Computed values

1. Sr3ZnAl3Si2 (P-62m, no. 189): DFT-PBEsol computed band gap 0.00 eV
2. NbMo5Ir2 (P-4m2, no. 115): hybrid DFT (HSE06) computed band gap 0.00 eV
3. SrZn2O3 (Immm, no. 71): DSH computed band gap 4.00 eV
4. ordered Mg0.5Zn0.5IrGa (P-3m1, no. 164): DFT (r2SCAN) computed band gap 0.00 eV
5. AuMgCu2 (P4/mmm, no. 123): DFT (r2SCAN) computed band gap 0.00 eV
6. CaVZnF6 (P312), on the lattice of SrVZnF6: hybrid DFT (HSE06) computed band gap 2.76 eV
7. CrHfWN3 (P3m1): DFT (r2SCAN) computed band gap 0.00 eV
8. ordered Cu2ZnSi0.5Ge0.5S4 (Pm, no. 6), using the Cu4Cd2SiGeS8 cell parameters: DFT (r2SCAN) computed band gap 0.87 eV